Computed values

Eu2O2S (P-3m1), (10-11) surface, 8.9 Å film / DFT-HSE06 (remark: doubtful) / calculated electronic band gap: 0.66 eV
YFe4Ge2 (P42/mnm) / DFT-HSE06 / calculated electronic band gap: 0.00 eV